{"formula": "TiSi2", "sg": "Cmcm, orthorhombic", "case": "helium diffusing interstitially", "xc": "r²SCAN+rVV10 on rescaled r²SCAN geometries", "remark": "not checked against measurements; reaching this path from the most stable site may cost more", "[001] migration barrier ΔE_mig without zero-point vibrational energy (ZPVE) [eV]": 0.83, "diffusion barrier along [001] with r2SCAN zero-point correction [eV]": 0.77}